Experiment gives PdTe (P63/mmc) a formation enthalpy of -39 kJ/mol (298 K). DFT (LDA) gives NiAs-type PdTe (remark: doubtful: it includes the strain energy of another functional's geometry) an enthalpy of formation of -0.31 eV per atom.
DFT-r2SCAN gives the Ba2 O1 P2 Sr2(100) surface (I4/mmm) (slab thickness = 9.6 Å) a surface energy of 0.71 J/m².
DFT-PBEsol gives a (110) slab of Cu4 Ni1 Pd1 (thickness of about 9 Å, with substitution of the outermost Cu by Ag) an electron work function of 4.81 eV.
DFT-HSE06 gives the Al4 As1 In1 P4(11-20) surface (R3m) (slab thickness = 5.9 Å) a mean distance to the closest neighbouring atom of 2.365 Å, a film thickness (nucleus to nucleus) of 4.640 Å and a minimum nearest-neighbour distance of 2.312 Å.
DFT-r2SCAN predicts that neutral Zn_i in Ba2 Sn3 Zn6 (P31m) (33 atoms per supercell) has an electronic DOS in a window of about ±0.4 eV centered on the Fermi energy of 0.217 states/eV per atom.
MS-B86bl predicts that the Cd2 O4 Si1(001) surface (Fddd) (slab thickness = 8.9 Å) has a VBM depth below vacuum of 6.52 eV.
SOGGA gives Cd1 Cu2 Mg1 O4 (Cmmm) (remark: doubtful: the cell's symmetry or starting geometry may have kept it from a lower structure) an enthalpy of formation of -1.12 eV per atom.
DFT (LDA) gives the Al2 N1 P1(11-20) surface (R3m) (slab thickness = 8.7 Å) an electron affinity of 4.44 eV.
DFT-r2SCAN predicts that Si substituting for Al (next to 1 As and 3 P) in Al3B2P4As (Cm) (1 in 21) has a calculated maximum gap around the Fermi energy of 0.914 eV and a calculated E_gap (HOMO-LUMO) of 0.000 eV.
DFT-PBEsol predicts that B_Al in B2 CoAl (dopant: B, 3.12%) (remark: doubtful: the k-mesh, or the interpolation on it, may be too coarse) has an electronic DOS in a window of about ±0.4 eV centered on the Fermi energy of 0.488 states/eV per atom.
DFT-PBEsol gives Co3 Ni1 Rh2 (C2/m) a polycrystalline longitudinal sound velocity of 6.167 km/s, a polycrystalline transverse sound velocity of 3.393 km/s and a θD^el of 496.8 K.
PET-OMAD-S (machine-learned potential) predicts that Mg1 Pb1 Se3 Sn1 (P3m1) has a Hill-averaged shear modulus GH of 25.23 GPa, a Young's modulus (Voigt–Reuss–Hill average) of 65.30 GPa, a C11 of 80.32 GPa, a C12 of 31.20 GPa, a C13 of 43.27 GPa and a C33 of 80.35 GPa.